Calculations on rhombohedral LaAgO2 (R-3m, #166) with DFT (r2SCAN) yield a magnetic moment of 0.0 μB/atom.
With hybrid DFT (HSE06), we obtain for monoclinic Mg2CdSe3 (C2/m, #12) a theoretical band gap of 1.7 eV.
Calculations on a (131)-oriented monoclinic Sc6Bi5Te surface (C2/m, #12) with r²SCAN+rVV10 yield a surface energy of 0.6 J/m2.
Calculations on Heusler Co2NbAl (Fm-3m) with r²SCAN+rVV10 yield a bulk modulus of 206 GPa.